Crystal, System, Functional, Remark, Result
clean (10-10) facet of AlN, "etch step SF4(g) → 2 F (each on 1 Al) + SF2 (on 1 N), with the surface's Al-N formed, and Al-N parted (SF4 breaking its S-F bond), computational cell spanning 0.93 nm² in the surface plane", r2SCAN+rVV10, not checked against measurements; crowded by its periodic images, reaction energy (from the separated reactants to the product) -6.06 eV
Ge(100)-(2×1):I with one I on each dimer atom, "etch step (*Ge)2(*GeI)GeI + H(g) → Ge-H-Ge, with the radical bridging the two atoms whose bond has parted (H• breaking the Ge-Ge back bond), simulation cell with a 1.28 nm² cross-section parallel to the surface", r2SCAN+rVV10, not checked against measurements; a structure isn't fully relaxed; its electronic state is in doubt, reaction energy (from the separated reactants to the product) -1.12 eV
amorphous SiO2 with one OH group to six Si (modelled as Si36O75H6), "reaction Si-O + HBr → Si-Br + H-O of one molecule with one Si-O bond, at one 1.63 Å bond picked for a low transition state, with the attacked Si bonded to 4 O, and the leaving O to 2 Si at an angle of 136° to the bond", r2SCAN on r2SCAN+rVV10 geometries, the same calculation in r2SCAN+rVV10 missed its lab check on reaction energies; the glass is a bond-switching model, "reaction energy (from the free gas and the empty glass, negative if favourable) 0.46 eV"
otherwise clean GaAs(001)-β2(2×4) surface, "reaction AsH3(g) + CH3* → AsH2* + CH4(g) (exchange with a surface group; the molecule's H atom bonds to the surface group's C atom, and the rest of the molecule stays on the surface) at a surface Ga atom at the trench's edge, next to an H-covered As atom, in-plane cell area 2.55 nm²", rev-vdW-DF2//r2SCAN+rVV10, not checked against measurements, "reaction energy (from the separated reactants to the separated products) -0.43 eV; reaction energy (from the separated reactants to the separated products, at the best site found) -0.94 eV; reaction energy (from the separated reactants to the adsorbed products, before desorption) -0.60 eV; desorption energy of the gaseous product 0.18 eV"
HCOOH* + O* → HCOO* + OH* on Ru(0001) (5.9 O/nm² precoverage), 1.02 nm² of surface per periodic cell, RPBE//rev-vdW-DF2, not checked against measurements, reaction energy (each species adsorbed separately) -0.19 eV
"ScF3(100), fivefold site", "ligand transfer F* + AlCl(CH3)2 → CH3* + AlFCl(CH3), which hands CH3 to a top Sc atom (originally bonded to 5 F; already with 2 CH3 in place of as many F), simulation cell with a 1.62 nm² cross-section parallel to the surface", RPBE//r2SCAN+rVV10, not checked against measurements; a ligand lies under the surface in that form, "reaction energy (from the separated reactants to the separated products, in the surface's lowest form found) 1.02 eV"
HCOOH* dissociation to COOH* + H* on (CH3)3CN/Mo(321) with 3.0 (CH3)3CN species/nm², 1.67 nm² of surface per periodic cell, r2SCAN+rVV10//rev-vdW-DF2, not checked against measurements; the layer rearranges into a lower form than its reference; the layer has a lower arrangement that the search missed; the search may have missed a lower arrangement of the layer, reaction energy (each species adsorbed separately) -0.81 eV
"borophosphosilicate glass (Si28B6P4O75, B:P:Si = 3:2:14)", "reaction Si-O + HBr → Si-Br + H-O of one molecule with one Si-O bond, one typical bond, r = 1.62 Å, θ(Si–O–Si) = 142°, nearest neighbors of attacked Si: 4 O, of leaving O: 2 Si", PBE0-D3(BJ) on r2SCAN+rVV10 geometries, the same calculation in r2SCAN+rVV10 missed its lab check on reaction energies; the glass is a bond-switching model; the attacked bond doesn't fully break, "reaction energy (from the free gas and the empty glass, negative if favourable) 1.33 eV"
otherwise hydrogen-covered germanium (110) surface, "reaction I* + H* → HI(g) (recombinative desorption) at two top atoms that face each other across a trough (Ge-I and Sn-H), cell cross-section 1.36 nm² parallel to the surface", rev-vdW-DF2//r2SCAN+rVV10, not checked against measurements, reaction energy (to the separated products) 1.84 eV
Si2H6* splitting into 2 SiH3* on Si-terminated Mo3Si(110) precovered with 8.9 Si per nm², 1.35 nm² of surface per periodic cell, optB88-vdW//rev-vdW-DF2, not checked against measurements, reaction energy (each species adsorbed separately) -1.06 eV
"surface step AlH(CH3)2* + CuI* → AlH(CH3)2I* + Cu* on the Al/Cu-terminated (001) surface of η2-CuAl, indexed with b < c < a", -, RPBE//rev-vdW-DF2, this method puts whole depositions too far uphill, reaction energy (each species adsorbed separately) 0.39 eV
the reaction Ni(tmeda)Cl2* + Al(CH3)2Cl* → Ni(tmeda)Cl* + Al(CH3)2Cl2* on Al-terminated Ni2Al3(10-11), tmeda: tetramethylethylenediamine, rev-vdW-DF2, this method puts whole depositions too far uphill, reaction energy (each species adsorbed separately) -0.29 eV
bond scission of adsorbed Mo(CO)2 that gives Mo(CO)* and CO* on the Si-terminated (110) surface of Mo5Si3, -, optB88-vdW//rev-vdW-DF2, this method puts whole depositions too far uphill, reaction energy (each species adsorbed separately) 0.03 eV
"MoSi2(10-11) surface reaction SiBr2CH3* → SiBrCH3* + Br* (hexagonal crystal structure, Si-terminated slab)", -, r2SCAN+rVV10//rev-vdW-DF2, not checked against measurements; the surface itself rearranges, reaction energy (each species adsorbed separately) -0.93 eV
Co(CO)2* → Co(CO)* + CO* on the Al/Co-terminated CoAl(110) surface with 13.2 preadsorbed Al atoms/nm², 0.91 nm² of surface per periodic cell, RPBE//rev-vdW-DF2, this method puts whole depositions too far uphill, reaction energy (each species adsorbed separately) -0.12 eV
hydrogen transfer from adsorbed SiH2N(CH3)2 to the Si-terminated HfSi(210) surface (b < c < a setting) to form adsorbed SiHN(CH3)2, -, rev-vdW-DF2, not checked against measurements, reaction energy (each species adsorbed separately) 0.05 eV